Calculated properties

At the r2SCAN ΔSCF on r2SCAN+rVV10 geometries level, an N atom (in C9H24HfN3; bonded to 2 C and Hf, and to Si of the surface; N-C 1.50 to 1.51 Å, N-Hf 2.21 Å, N-surface Si 1.96 Å) of the adsorbed product of the step Hf(NEtMe)4 → Hf(NEtMe)3* + NEtMe* on pristine β-Si₃N₄(0001) (θ = 0.67 nm⁻²) (remark: its lab check passed, but had no case like this; the surface is metastable, as it has a lower form; the product may have lower forms) shows a BE(N 1s) relative to E_vac of the surface prior to adsorption (single-line experimental calibration) of 405.83 eV, a N 1s chemical shift referenced to the substrate's own N 1s line of 3.19 eV, an initial-state contribution to the N 1s core-level shift relative to the substrate peak of 3.14 eV and a final-state relaxation term in BE(N 1s) − BE(substrate N 1s) of 0.05 eV.
At the r2SCAN ΔSCF on r2SCAN+rVV10 geometries level, an N atom (in C12H34N4Zr; bonded to H, 2 C and Zr; donating an H bond to O) of reacted Zr(NEtMe)4 (turned into C12H34N4Zr (with H2 from the slab, on O)) on (101) surface of α-cristobalite SiO₂ with a single-silanol density of 4.9 nm⁻² (θ = 0.61 nm⁻²) (remark: its lab check passed, but had no case like this; other products may be lower) shows a BE(N 1s) relative to E_vac of the surface prior to adsorption (single-line experimental calibration) of 404.90 eV.